trigonal Ca₃Mg₂Cu₂As₄ in P3̄m1, No. 164 / phonons at Γ and the response to a field (r2SCAN) / ε_static as supplied to AMSET 17.4 / effective phonon energy for polar optical scattering 28 meV